Calculated properties

Sn₂Te₃ (#166), selenium substituting for tellurium (3-fold site), 1 out of 21
functional: LDA
remark: doubtful: it includes the strain energy of another functional's geometry
substitution energy E_sub: -0.26 eV